First-principles data

Within r²SCAN+rVV10, a free-standing (001) film of 8 cation layers cut from monoclinic (P21/c) ZrO2 (with 2 × (O replaced by 2 F) on each face per 27 Å² cell) (remark: not checked against measurements) is found to have a σ_surf along the 5.13 Å cell vector (tension-positive convention) of 0.13 N/m, a surface stress f⊥ (perpendicular to the 5.13 Å cell edge, positive for tension) of -1.03 N/m and an absolute shear surface stress along the 5.13 Å lattice vector of 1.35 N/m.